Q: What does r2SCAN on HSE06 geometries give for N on As's site next to O on As's site in zinc-blende GaAs (space group F-43m) (charge 0, spin 1/2, about Cs symmetry, nucleus: As with 4 Ga at 2.45 to 2.46 Å, 6.28 Å from the atom with the most spin, mean of 2 alike) (remark: this charge is never the stable one; the isotropic part lacks core polarization; in a test radical the isotropic part was over 25% off the all-electron value)?
A: The ⁷⁵As isotropic hfcc is 39.9 MHz and the axial hyperfine interaction parameter b for ⁷⁵As (where A∥ = a + 2b) is 5.54 MHz.